HSE06 hybrid DFT run on RbLiZnSe2 [I-4m2] finished: calculated E_gap = 2.94 eV
r2SCAN+SOC run on W₂N (ditungsten nitride) [P6₃/mmc, #194], +4.5% (10-10) biaxial strain, out-of-plane dimension fixed finished: DOS within ~0.2 eV of EF = 0.545 states/eV per atom, ΔE vs. the undeformed cell = 117.2 meV/atom, average in-plane stress (tensile positive) = 30.69 GPa
DFT-LDA run on L12-ordered Au₃Cu, biaxial ε∥ = -1%, (110) plane (remark: doubtful: the k-mesh, or the interpolation on it, may be too coarse) finished: DOS within ~0.2 eV of EF = 0.284 states/eV per atom, mean Fermi velocity ⟨vF⟩ = 8.473 10⁵ m/s
GAM run on Sc₂Se₃ (scandium(III) selenide) [C2/m, #12] finished: transverse elastic wave velocity in the polycrystal = 2.357 km/s, ΘD (elastic) = 265.5 K
PET-OMat-S (machine-learned potential) run on Al₅PBi₂Sb₂ [R3m, #160], biaxial ε∥ = -0.8%, (0001) plane finished: ΔE vs. the undeformed cell = 1.199 meV/atom, average in-plane stress (tensile positive) = -0.840 GPa
DD-RSH-CAM run on NaBaLaCl6 [P3] finished: calculated min. direct gap = 7.927 eV
SCAN run on Cs₂Rb₂CdP₂ [R-3m, #166] finished: E_form = -0.45 eV per atom
DFT (PBEsol) run on ordered Sn₀.₅Si₀.₁₂₅Ge₀.₃₇₅ [Cm, #8] finished: volume = 28.1 A^3/atom
r2SCAN meta-GGA run on AlNbO₄ (aluminum niobate) [F-43m, #216], P = 2 GPa finished: volume = 23.1 A^3/atom
r2SCAN meta-GGA run on InGa₂AlSb₄ [I-4, #82] finished: volume = 30.5 A^3/atom
PET-OMAD-S (machine-learned potential) run on B2 cesium bromide finished: volume = 38.1 A^3/atom
HSE06 hybrid DFT run on Sc₂Cd₂C [R-3m, #166] (remark: doubtful: it includes the strain energy of another functional's geometry) finished: E_form = -0.44 eV per atom